crystal	symmetry	theory	result
Lu₂NpPt₅Sc₂	Cmcm	DFT (PBEsol)	volume 19.6 Å³ per atom
NaAgBi2S4	Imma	r2SCAN meta-GGA	net magnetic moment 0.00 μB per atom
Ba₃FeO₇Sb	I4mm	r2SCAN+U	volume 15.1 Å³ per atom
EuMgZn	Pnma	DFT (PBE)	formation energy -0.22 eV per atom